DFT results

B-niobia [C2/c], Zn on the Nb site by HSE06 -> d_min(Zn–O), q = 0 1.96 angstrom, zinc displacement from the lattice site in the 0 charge state 0.50 angstrom, d_min(Zn–O), q = -3 1.97 angstrom, zinc displacement from the lattice site in the -3 charge state 0.07 angstrom